We ran PBEsol on TiSnS4 [P21/c] and found that its B0 is 93 GPa.

We ran MACE-MPA-0 (machine-learned potential) on Ni₅Pd₃Cu₄Sn₄ [Pmmm, orthorhombic] and found that its B0 is 138 GPa.

We ran PET-OMat-S+D3(BJ) (machine-learned potential) on Li4CuCl5 [R3m] and found that its B0 is 34 GPa.

We ran PET-OMAD-S (machine-learned potential) on Ca₂Pd₆Ga [C2/m, monoclinic] and found that its B0 is 111 GPa.